Simulation summary

[r²SCAN+rVV10] C16H13BrO4 (P-1, no. 2): VB1–VB2 splitting = 0.23 eV
[r²SCAN+U+rVV10] Br8 Cr1 K3 Rb3 (C2/m, no. 12): avg. Bader vol. (Rb) = 28.8 Å^3, avg. Bader vol. (K) = 22.0 Å^3, avg. Bader vol. (Cr) = 13.5 Å^3, avg. Bader vol. (Br) = 43.3 Å^3
[r²SCAN+U] O8 Ti1 V3 (P1, no. 1): B_0 = 169 GPa
[r²SCAN shifted to the HSE06 gap] Co1 S3 Y1 (Pnma, no. 62): calculated optical absorption onset relative to E_g = 0.17 eV, E_onset (direct absorption, α = 10/μm) = 1.52 eV, coefficient of direct absorption for 589 nm light = 38 per μm, theoretical maximum power conversion efficiency of a 0.5 μm thick solar cell from direct absorption = 27.9 %
[DFT-r2SCAN] As2 K1 P1 Zn4 (P4/mmm, no. 123): energy above the ground-state hull = 10 meV per atom, atomization energy per atom = 2.38 eV per atom, ρ = 4.75 g/cm³
[DFT-r2SCAN] HfFeSb (P-62m), 121Sb Mössbauer spectrum: site-averaged isomer shift δ_IS (rel. to InSb) = 2.97 mm/s
[DFT-r2SCAN] Au1 Pd4 Pt3 (C2/m, no. 12): volume = 15.4 Å³/atom
[DFT-r2SCAN] Mn2 V1 Zn1 (P4/mmm, no. 123): absorption cross section per particle volume (C_abs/V) for a small sphere immersed in water, 400 to 700 nm = 12 μm²/μm³, absorption cross section per particle volume (C_abs/V) for a small sphere immersed in water, 700 to 1350 nm = 6.3 μm²/μm³